Within r²SCAN+D4, AgNb2Se4 (P3m1) is found to have a volume of 21.5 Å³/atom.
CsRbAu2Cd intermetallic (Imm2, no. 44) was studied in r2SCAN meta-GGA, where its volume equals 32.6 Å³/atom.
PaPtIn intermetallic (P-62m, no. 189) was studied in r2SCAN meta-GGA, where its volume equals 22.0 Å³/atom.
Ca4IrN3 (calcium iridium nitride) (P2_1/m, no. 11) was studied in DFT (PBEsol), where its volume equals 17.6 Å³/atom.